Calculated properties

oxygen interstitial close to the amorphous HfO2/amorphous InGaZn4O7 interface, 0.5 Å into the amorphous InGaZn4O7 from interface 1, bonded to 1 Ga + 1 In + 2 Zn at charge 0, bonded to 1 Ga + 1 In + 2 Zn at charge -2 | HISS (remark: one site in one model; a metastable level in HSE06; the glass itself may hold the carrier; includes a wider rearrangement of the stack; the defect moves or rebonds away from this site; the same calculation in HSE06 missed its lab check) | transition level above valence band of amorphous InGaZn4O7 (0/-1) 2.89 eV